{"compound": "CrVSe4", "space_group": "Imma", "system": "at 2 GPa", "method": "HSE06", "remark": "doubtful: the run may have ended in a false, metastable or unconverged electronic or spin state", "net spin moment [Bohr magnetons per atom]": 0.46}
{"compound": "CuFeP", "space_group": "P-62m", "method": "LDA", "net spin moment [Bohr magnetons per atom]": 0.61}
{"compound": "γ-Fe", "method": "r²SCAN", "remark": "not the ground state", "net spin moment [Bohr magnetons per atom]": 2.83, "observed": "Fe (fcc, Fm-3m): saturation moment per atom = 2.5 μB (film, metastable fcc, epitaxial, high-spin, lattice constant 3.65 A)"}
{"compound": "CdMnTi2O6", "space_group": "R3", "system": "-0.75% biaxial strain in the (0001) plane", "method": "LDA", "net spin moment [Bohr magnetons per atom]": 0.50}
{"compound": "Fe3CoB4", "space_group": "Pm", "method": "BLYP", "net spin moment [Bohr magnetons per atom]": 0.44}
{"compound": "CoBi2Te4", "system": "2D sheet", "method": "PBEsol", "net spin moment [Bohr magnetons per atom]": 0.14}
{"compound": "CaCo3VO8", "space_group": "R-3m", "method": "r²SCAN", "net spin moment [Bohr magnetons per atom]": 0.00}
{"compound": "TiCr3S6", "space_group": "R3", "method": "r²SCAN", "net spin moment [Bohr magnetons per atom]": 0.40}